{"formula": "orthorhombic AgO3Ta", "sg": "Cmcm, #63", "xc": "r²SCAN+rVV10", "calculated Eg [eV]": 2.41}
{"formula": "monoclinic LuCmO3", "sg": "Cm, #8", "xc": "DFT-HSE06", "calculated Eg [eV]": 4.45}
{"formula": "hexagonal AgKSe", "sg": "P6_3/mmc, #194", "xc": "r²SCAN+rVV10", "calculated Eg [eV]": 0.58}
{"formula": "Cs2SrCaBr6", "sg": "Fm-3m", "xc": "DD-r²SCANH with spin-orbit coupling", "calculated Eg [eV]": 7.20}
{"formula": "hexagonal AgI", "sg": "P6_3/mmc, #194", "xc": "r²SCAN+D4", "calculated Eg [eV]": 0.87, "experimental value": "AgI (phase not stated): band gap = 2.8 eV (direct)"}
{"formula": "trigonal HfN2Zn", "sg": "P3m1, #156", "case": "start: r²SCAN", "xc": "GW (G0W0 from r²SCAN)", "calculated Eg [eV]": 3.39}
{"formula": "trigonal Br2CGd2", "sg": "P-3m1, #164", "xc": "HSE06+D3", "calculated Eg [eV]": 0.91}
{"formula": "cubic CFe6Zn2", "sg": "Fm-3m, #225", "xc": "DFT-r2SCAN", "calculated Eg [eV]": 0.00}
{"formula": "hexagonal Al2CaP2", "sg": "P6_3/mmc, #194", "xc": "DFT-HSE06", "calculated Eg [eV]": 0.88}
{"formula": "monoclinic CoScSn", "sg": "Cm, #8", "xc": "DFT-r2SCAN", "calculated Eg [eV]": 0.00}
{"formula": "tetragonal AsLiSm", "sg": "P4/nmm, #129", "xc": "DFT-PBE", "remark": "4f levels left out", "calculated Eg [eV]": 0.00}
{"formula": "cubic P2Rh", "sg": "Pa-3, #205", "xc": "DFT-PBE", "calculated Eg [eV]": 0.00, "experimental value": "P2Rh (P21/c): optical gap = 1.0 eV (300 K, direct, approximate)"}
{"formula": "tetragonal LaO4Ta", "sg": "I4_1/a, #88", "xc": "DFT-r2SCAN", "calculated Eg [eV]": 5.21}
{"formula": "tetragonal B2FeIr5Mg2", "sg": "P4/mbm, #127", "xc": "DFT-r2SCAN", "calculated Eg [eV]": 0.00}
{"formula": "tetragonal Ac2MgO4", "sg": "I4/mmm, #139", "xc": "DFT-r2SCAN", "calculated Eg [eV]": 2.97}
{"formula": "scheelite-type CsO4Tc", "xc": "r²SCANh", "calculated Eg [eV]": 4.93}
{"formula": "orthorhombic GaNaZn", "sg": "Cmcm, #63", "xc": "DFT-r2SCAN", "calculated Eg [eV]": 0.00}
{"formula": "K3HoO3", "sg": "C2/m", "xc": "DFT-HSE06", "remark": "4f levels left out", "calculated Eg [eV]": 3.68}
{"formula": "Cs4NbSbCl12", "sg": "P4/mmm", "xc": "DFT-HSE06", "calculated Eg [eV]": 0.31}
{"formula": "trigonal Mg2O4Si", "sg": "P-3m1, #164", "xc": "DFT-HSE06", "calculated Eg [eV]": 6.67, "experimental value": "Mg2O4Si (forsterite, olivine, Pnma): band gap = 8.8 eV (approximate)"}
{"formula": "Y-211 (BaCuO5Y2)", "xc": "DFT-HSE06", "calculated Eg [eV]": 3.75}
{"formula": "demicheleite-(I) (BiIS)", "xc": "r²SCAN+rVV10", "calculated Eg [eV]": 2.07, "experimental value": "optical gap = 1.64 eV (optical absorption)"}
{"formula": "beta-O6P2Zn", "xc": "DFT-HSE06", "calculated Eg [eV]": 7.02}
{"formula": "tetragonal ordered NaIn0.5Al0.5Se2", "sg": "I-4, #82", "xc": "DFT-HSE06", "calculated Eg [eV]": 2.94}
{"formula": "hexagonal BaCo2Ga9", "sg": "P6/mmm, #191", "xc": "DFT-r2SCAN", "calculated Eg [eV]": 0.00}
{"formula": "rhombohedral NaNbSe2", "sg": "R3m, #160", "xc": "DFT-HSE06", "calculated Eg [eV]": 0.99}
{"formula": "orthorhombic Ga6Mn6Sc", "sg": "Amm2, #38", "xc": "DFT-r2SCAN", "calculated Eg [eV]": 0.00}
{"formula": "orthorhombic Fe2O3", "sg": "Cmc2_1, #36", "xc": "r²SCAN+U", "calculated Eg [eV]": 2.16, "experimental value": "Fe2O3 (α): band gap = 2.2 eV (n-type)"}
{"formula": "monoclinic MnNaSe2", "sg": "Pm, #6", "xc": "DFT-r2SCAN", "calculated Eg [eV]": 0.37}
{"formula": "monoclinic BiBr", "sg": "C2/m, #12", "xc": "DFT-HSE06", "calculated Eg [eV]": 1.44}
{"formula": "ScMn8Ge4", "sg": "P6/mmm", "xc": "DFT-r2SCAN", "calculated Eg [eV]": 0.00}
{"formula": "monoclinic Br8N3P3", "sg": "Cm, #8", "xc": "r²SCAN+rVV10", "calculated Eg [eV]": 2.73}